Within DD-r2SCANH with spin-orbit coupling, Ba8Hf3Nb4O24 (space group No. 164) is found to have an energy by which the lowest direct gap exceeds the band gap with the DD-r2SCANH functional of 0.00 eV.

LiAsSe2 (space group No. 62) was studied in DD-r2SCANH with spin-orbit coupling, where its energy by which the lowest direct gap exceeds the band gap with the DD-r2SCANH functional equals 0.23 eV.

Within DD-r2SCANH with spin-orbit coupling, Cs3Au3Sb2 (space group No. 166) is found to have an energy by which the lowest direct gap exceeds the band gap with the DD-r2SCANH functional of 0.22 eV.

BaTeO3 (space group P21/m) was studied in DD-r2SCANH with spin-orbit coupling, where its energy by which the lowest direct gap exceeds the band gap with the DD-r2SCANH functional equals 0.02 eV.

Rb5(AsO4)(ClO4)2 (space group R3m) was studied in DD-r2SCANH with spin-orbit coupling, where its energy by which the lowest direct gap exceeds the band gap with the DD-r2SCANH functional equals 0.00 eV.

distrontium cerate (Sr2CeO4) (space group No. 55) was studied in DD-r2SCANH with spin-orbit coupling, where its energy by which the lowest direct gap exceeds the band gap with the DD-r2SCANH functional equals 0.06 eV.

K2P4S11 (space group No. 1) was studied in DD-r2SCANH, where its energy by which the lowest direct gap exceeds the band gap with the DD-r2SCANH functional equals 0.05 eV.

LiBa2B5O10 (space group No. 11) was studied in DD-r2SCANH with spin-orbit coupling, where its energy by which the lowest direct gap exceeds the band gap with the DD-r2SCANH functional equals 0.28 eV.

Within DD-r2SCANH with spin-orbit coupling, BaLu2PtO5 (space group No. 127) is found to have an energy by which the lowest direct gap exceeds the band gap with the DD-r2SCANH functional of 0.08 eV.

TlAgTeO3 (space group No. 45) was studied in DD-r2SCANH with spin-orbit coupling, where its energy by which the lowest direct gap exceeds the band gap with the DD-r2SCANH functional equals 0.03 eV.

RbCuZrS3 (space group No. 63) was studied in DD-r2SCANH with spin-orbit coupling, where its energy by which the lowest direct gap exceeds the band gap with the DD-r2SCANH functional equals 0.00 eV.

strontium metaantimonate (SrSb2O6) (space group No. 193) was studied in DD-r2SCANH with spin-orbit coupling, where its energy by which the lowest direct gap exceeds the band gap with the DD-r2SCANH functional equals 0.38 eV.

ZnSc2Se4 spinel was studied in DD-r2SCANH with spin-orbit coupling, where its energy by which the lowest direct gap exceeds the band gap with the DD-r2SCANH functional equals 0.00 eV.

sodium fluoroborate (NaBF4) (space group No. 19) was studied in DD-r2SCANH, where its energy by which the lowest direct gap exceeds the band gap with the DD-r2SCANH functional equals 0.00 eV.

Within DD-r2SCANH with spin-orbit coupling, Cu4TiSe4 (space group No. 215) is found to have an energy by which the lowest direct gap exceeds the band gap with the DD-r2SCANH functional of 0.11 eV.

Within DD-r2SCANH with spin-orbit coupling, thallium(I) orthovanadate (Tl3VO4) (space group No. 44) is found to have an energy by which the lowest direct gap exceeds the band gap with the DD-r2SCANH functional of 0.20 eV.

Within DD-r2SCANH, beryllium tetrafluoroborate (Be(BF4)2) (space group No. 130) is found to have an energy by which the lowest direct gap exceeds the band gap with the DD-r2SCANH functional of 0.00 eV.

HfTiN2Cl2 (space group No. 25) was studied in DD-r2SCANH with spin-orbit coupling, where its energy by which the lowest direct gap exceeds the band gap with the DD-r2SCANH functional equals 0.00 eV.

Within DD-r2SCANH with spin-orbit coupling, RbClO4 (space group P-3m1) is found to have an energy by which the lowest direct gap exceeds the band gap with the DD-r2SCANH functional of 0.04 eV.

Ca4PNCl2 (space group No. 166) was studied in DD-r2SCANH, where its energy by which the lowest direct gap exceeds the band gap with the DD-r2SCANH functional equals 0.45 eV.

Within DD-r2SCANH with spin-orbit coupling, Y2B4O8(C2O4) (space group No. 2) is found to have an energy by which the lowest direct gap exceeds the band gap with the DD-r2SCANH functional of 0.02 eV.

Within DD-r2SCANH with spin-orbit coupling, lutetium pyrosilicate (Lu2Si2O7) (space group No. 12) is found to have an energy by which the lowest direct gap exceeds the band gap with the DD-r2SCANH functional of 0.00 eV.

Within DD-r2SCANH with spin-orbit coupling, cubic double perovskite BYNO is found to have an energy by which the lowest direct gap exceeds the band gap with the DD-r2SCANH functional of 0.00 eV.

Pb2CdTeO6 (space group No. 14) was studied in DD-r2SCANH with spin-orbit coupling, where its energy by which the lowest direct gap exceeds the band gap with the DD-r2SCANH functional equals 0.16 eV.

Within DD-r2SCANH, SiB2O5 (space group I-4) is found to have an energy by which the lowest direct gap exceeds the band gap with the DD-r2SCANH functional of 0.04 eV.

As2O3 (space group Cc) was studied in DD-r2SCANH with spin-orbit coupling, where its energy by which the lowest direct gap exceeds the band gap with the DD-r2SCANH functional equals 0.25 eV.

Within DD-r2SCANH, C-type aluminum metaphosphate is found to have an energy by which the lowest direct gap exceeds the band gap with the DD-r2SCANH functional of 0.01 eV.

Within DD-r2SCANH with spin-orbit coupling, CsBaCl3 (space group No. 62) is found to have an energy by which the lowest direct gap exceeds the band gap with the DD-r2SCANH functional of 0.00 eV.

Within DD-r2SCANH, LiAlSi4O10 (space group No. 3) is found to have an energy by which the lowest direct gap exceeds the band gap with the DD-r2SCANH functional of 0.19 eV.

Cs2PbF6 (space group Fm-3m) was studied in DD-r2SCANH with spin-orbit coupling, where its energy by which the lowest direct gap exceeds the band gap with the DD-r2SCANH functional equals 0.00 eV.

ZrTaN3 (space group No. 62) was studied in DD-r2SCANH with spin-orbit coupling, where its energy by which the lowest direct gap exceeds the band gap with the DD-r2SCANH functional equals 0.00 eV.

Within DD-r2SCANH with spin-orbit coupling, Cs2SrCaBr6 (space group Fm-3m) is found to have an energy by which the lowest direct gap exceeds the band gap with the DD-r2SCANH functional of 0.00 eV.